DFT results

We ran r2SCAN+rVV10 on the reaction O-WF4(OH)* + H2O → O-WF3(OH)2* + HF (co-reactant's ligand exchange; following O-H* + WF6 → O-WF5* + HF and then O-WF5* + H2O → O-WF4(OH)* + HF; the grafted W is bonded to one O of the surface) on α-cristobalite SiO2(101) with 4.9 single silanols per nm² (1.63 nm² cell) (remark: this method missed its lab check on barriers) and found that its activation energy E_a measured from the adsorbed state is 1.23 eV, its TS energy relative to isolated reactants is 0.37 eV and its reverse barrier from the adsorbed products is 0.65 eV. We ran rev-vdW-DF2//r2SCAN+rVV10 on the etch step (*Ge)2Ge(OH)2 + HF(g) → (*Ge)GeF(OH)2 + *GeH (HF breaking the Ge-Ge back bond; once the site has reacted with 1 H2O) on hydrogen-terminated germanium (111) with one Ge-H bond per top-layer atom (1.25 nm² cell) (remark: r2SCAN+rVV10 missed its lab check on barriers; a higher saddle may lie on the way) and found that its E_a (from the adsorbed state) is 1.71 eV, its TS energy relative to isolated reactants is 1.12 eV and its reverse activation energy is 1.14 eV. We ran HSE06-D3(BJ)//r2SCAN+rVV10 on the reaction N-GaMe2* + NH3 + NH3 → N-GaMe(NH2)* + CH4 + NH3 (co-reactant's ligand exchange; following N-H* + GaMe3 → N-GaMe2* + CH4; the grafted Ga is bonded to one N and one NH2 of the surface) on β-Si3N4(0001) (NH2: 6.0/nm², NH: 6.0/nm²) (1.50 nm² cell) (remark: r2SCAN+rVV10 missed its lab check on barriers) and found that its activation energy E_a measured from the adsorbed state is 1.78 eV, its TS energy relative to isolated reactants is 0.94 eV and its reverse barrier from the adsorbed products is 1.83 eV. We ran r2SCAN+rVV10 on the reaction Si-H* + BCl3 → Si-Cl* + BHCl2 (ligand's swap with surface hydrogen) on Si(100)-(2×1):H (one H per dimer atom) (1.18 nm² cell) (remark: not checked against measurements) and found that its activation energy E_a measured from the adsorbed state is 0.64 eV, its TS energy relative to isolated reactants is 0.37 eV, its reverse barrier from the adsorbed products is 0.69 eV and its overall barrier for reaction and desorption, taken as the largest uphill energy difference from any earlier to any later state is 0.64 eV. When the reaction H2(g) + Cl* → H* + HCl(g) (exchange with a surface group; the molecule's H atom bonds to the surface group's Cl atom, and the rest of the molecule stays on the surface) at a surface In atom at the trench's edge on β2(2×4) reconstruction of otherwise bare InAs(001) (a neighbouring As bears H, 2.96 nm² cell) is calculated with r2SCAN+rVV10 (remark: not checked against measurements), the E_a from the adsorbed state is 1.04 eV, the E_TS relative to separated reactants is 0.97 eV, the reverse barrier from the adsorbed products is 0.03 eV and the energetic span of the reaction path, desorption included (largest rise from any state to a later one) is 1.32 eV. We ran RPBE//r2SCAN+rVV10 on the etch step (*Si)SiCl3 + HCl(g) → *SiH + SiCl4(g) (HCl breaking the last Si-Si back bond; once the site has reacted with 2 HCl) on Si0.5Ge0.5(100)-(2×1), with one Cl on each dimer atom (at the Si that starts bonded to Cl at 2.04, Cl at 2.04, Cl at 2.04 and Si at 2.38 Å, whose 2.38 Å bond breaks, 1.22 nm² cell) (remark: r2SCAN+rVV10 missed its lab check on barriers; a higher saddle may lie on the way; a lower path may exist; includes the strain of a crowded layer; one random arrangement of the alloy) and found that its E_a (from the adsorbed state) is 2.20 eV, its TS energy relative to isolated reactants is 2.27 eV and its overall reaction barrier, taken as the greatest climb from any state to a later one on the energy profile including desorption is 2.27 eV. We ran rev-vdW-DF2 on r2SCAN+rVV10 geometries on the reaction Hf-O + H2 → Hf-H + H-O of one molecule with one Hf-O bond in a-Hf2Si2O5N2 (at the bond with the lowest transition state found) (remark: barely checked against measurements; a learned potential made the glass; probably about 0.2 eV too low, to judge by coupled cluster on molecules; the search is unsure in glasses with a metal; the attacked bond doesn't fully break; a higher saddle may lie on the way) and found that its reaction barrier measured from the molecule's most stable state beside the bond is 0.94 eV. We ran PBE0-D3(BJ) on r2SCAN+rVV10 geometries on the reaction Ti-O + NH3 → Ti-NH2 + H-O of one molecule with one Ti-O bond in a-TiSi2O6 (at one 2.18 Å bond picked for a low product, with the attacked Ti bonded to 6 O, and the leaving O to 3 Ti at angles of 92° and 98° to the bond) (remark: barely checked against measurements; a learned potential made the glass; other bonds change too; probably about 0.2 eV too low, to judge by coupled cluster on molecules; the search is unsure in glasses with a metal; includes the molecule's move from another atom, where it may react more easily) and found that its reaction barrier measured from the molecule's most stable state beside the bond is 1.19 eV. We ran r2SCAN+rVV10 on the reaction O-H* + O-SiH(NMe2)2* → (O)2SiH(NMe2)* + HNMe2 (later ligand exchange; following O-H* + SiH(NMe2)3 → O-SiH(NMe2)2* + HNMe2; the grafted Si is bonded to one O of the surface) on hydroxyl-terminated α-Al2O3(0001), 15.3 bridging OH per nm² (1.37 nm² cell) (remark: this method missed its lab check on barriers; a higher saddle may lie on the way; a lower path may exist) and found that its energy barrier is 0.88 eV. We ran r2SCAN+rVV10 on the reaction O-H* + Ta(NtBu)(NEt2)3 → O-Ta(NtBu)(NEt2)2* + HNEt2 (first ligand exchange) on hydroxylated (-111) surface of monoclinic ZrO2, bearing 4.5 bridging OH groups per square nanometre (1.33 nm² cell) (remark: this method missed its lab check on barriers; a barrierless path may exist) and found that its E_a from the adsorbed state is 0.04 eV, its E_TS relative to separated reactants is -1.46 eV, its reverse barrier from the adsorbed products is 1.12 eV and its energetic span of the reaction path, desorption included (largest rise from any state to a later one) is 0.37 eV. We ran ωB97M-V//r2SCAN+rVV10 on the reaction O-H* + Ti(OiPr)4 → O-Ti(OiPr)3* + iPrOH (first ligand exchange) on hydroxylated wurtzite ZnO(0001) (5.6 bridging OH nm⁻²) (1.08 nm² cell) (remark: r2SCAN+rVV10 missed its lab check on barriers; crowded by its periodic images; the polar slab has an unscreened field) and found that its E_a from the adsorbed state is 0.89 eV, its E_TS relative to separated reactants is -1.78 eV and its reverse barrier from the adsorbed products is 0.29 eV. We ran rev-vdW-DF2//r2SCAN+rVV10 on the reaction O-H* + GaMe2Cl → O-GaMeCl* + CH4 (first ligand exchange) on hydroxylated β-Ga2O3(010) surface (5.8 terminal OH nm⁻², 5.8 bridging OH nm⁻²) (1.37 nm² cell) (remark: r2SCAN+rVV10 missed its lab check on barriers; a lower path may exist) and found that its E_a from the adsorbed state is 1.27 eV, its E_TS relative to separated reactants is -0.08 eV and its reverse barrier from the adsorbed products is 1.38 eV.